DFT results

Calculations on a (010) film of CaPtGa2 (about 10 Å thick, with Eu for the outermost Ca) with DFT-PBEsol yield a mean distance to the nearest neighbour of 2.678 Å, a height between the outermost atoms of 8.621 Å and a distance from a replaced site to the nearest atom of the rest of the film of 3.068 Å.
With BEEF-vdW, we obtain for the neutral Si_i defect in ordered Sn0.25Si0.75 in P3m1 (48-atom supercell, Si-rich conditions) (remark: doubtful: it includes the strain energy of another functional's geometry) a defect formation energy of 2.21 eV.
With DFT-PBEsol, we obtain for Cu1 Fe2 Ge6 Mn3 in C2/m a net moment of 0.60 μB/atom.
Calculations on a (001)-oriented surface of padmaite (PdBiSe) (t_film = 9.6 Å) with DFT-r2SCAN yield a mean distance to the nearest neighbour of 2.622 Å, a distance between the film's outermost nuclei of 8.035 Å and a shortest distance between two atoms of 2.560 Å.
With MS2, we obtain for Ag1 Ga1 Mg2 Se4 in I-42m a computed band gap of 1.89 eV.
With PET-OMAD-S (machine-learned potential), we obtain for Ga1 Hf1 Sb2 Zr5 in Amm2 a volume of 21.2 Å³/atom.
Calculations on Cl substituting for S (site 2 of 8) in Ag2CdZn3Ga2S8 in P1 (1 in 16) with MACE-MPA-0 (machine-learned potential) yield a substitution energy of -0.03 eV.
Calculations on the P_O defect (site 3 of 7) in Al2 Ge1 O9 Ti2 in C2/m (1 out of 18) with r²SCAN+D3(BJ) (remark: doubtful) yield a computed widest gap near the Fermi level of 0.270 eV.
With DFT-PBEsol, we obtain for a (001)-oriented slab of Al8 Fe1 Rh2 (thickness: approx. 11 Å, indexing: ordered cell) (remark: not the ground state) a work function of 4.57 eV.
With SOGGA11, we obtain for the Ni_Pt defect (4-fold site) in Ge4 Pt3 Ru1 Sr2 in P-4m2 (1 out of 9) a substitution energy of 0.78 eV.
With DFT-HSE06, we obtain for the neutral Ag_Te defect (site 2 of 2) in Ag5 Bi1 Te6 in C2/m (36-atom cell, chemical potentials of the pure elements) (remark: doubtful: it includes the strain energy of another functional's geometry) a defect formation energy of 0.35 eV.
Calculations on Pd9CuIn2 in P4/mmm with DFT-HSE06 yield a density of states within about 0.4 eV of the Fermi level of 0.549 states/eV per atom.
Calculations on the Al_Cr defect in Cr1 O2 Sn1 in P6_3/mmc (1 out of 8) with DFT-r2SCAN yield a density of states within about 0.4 eV of the Fermi level of 0.123 states/eV per atom, a spin polarisation near the Fermi level of 7.47 %, a net spin moment of the cell of 20.68 μB and a largest spin moment on one atom of 2.624 μB.
Calculations on the Cu_Ru defect in Cr1 Ru1 Ta2 in Fm-3m (1 out of 8) with DFT-HSE06 yield a substitution energy of 2.09 eV.
Calculations on β-cristobalite SiO2 in I-42d with WC yield a computed widest gap near the Fermi level of 6.803 eV and a computed gap between filled and empty levels of 6.803 eV. In experiments on SiO2 (amorphous), the band gap is 8.9 eV (approximate).
With DFT-HSE06, we obtain for the (0001) surface of Ir2Pt in P-3m1 (20.0 Å film) a computed band gap of 0.00 eV.
Calculations on Ir6 La2 Si6 Sr1 in Fmmm with PET-OMAD-S (machine-learned potential) yield a transverse speed of sound in a polycrystal of 3.014 km/s and an elastic Debye temperature of 383.9 K.
Calculations on the Pd_Co defect (next to 6 Co, 1 Mg and 7 Ti) in Co4 Mg1 Ti3 in R-3m (1 out of 16) with DFT-PBEsol yield a density of states within about 0.4 eV of the Fermi level of 0.807 states/eV per atom, a spin polarisation near the Fermi level of 16.03 %, a net spin moment of the cell of 6.941 μB and a largest spin moment on one atom of 0.682 μB.
Calculations on the (010) surface of Cd2ZnTe3 in Cc (13.5 Å film) with r²SCAN+D3(BJ)-ATM yield an ionization energy of 5.51 eV.
With DFT (LDA), we obtain for Al3 Rh2 in P-3m1 a density of states within about 0.2 eV of the Fermi level of 0.573 states/eV per atom.
With PBEsol+D3(BJ), we obtain for LiNaPb2Br5Cl in P1 (remark: doubtful: it includes the strain energy of another functional's geometry) an energy of mixing from LiNaPb2Cl6 and LiNaPb2Br6 in the R3 structure of 0.584 meV/atom.
Calculations on a freestanding sheet of B1 Se1 in Fmm2 (2-layer) with r²SCAN+D3(BJ) (remark: doubtful) yield a mean electron mass of 0.31 m_e.
Calculations on Fe2 Ni5 Pt1 in R3m with SevenNet-0 (machine-learned potential) yield an elastic constant C44 of 46.55 GPa and a Poisson's ratio (Hill average) of 0.388.
With DFT-r2SCAN, we obtain for the neutral Ca_Mg defect in Ca1 In1 Mg1 in P31m (27-atom cell, chemical potentials of the pure elements) a defect formation energy of 0.12 eV.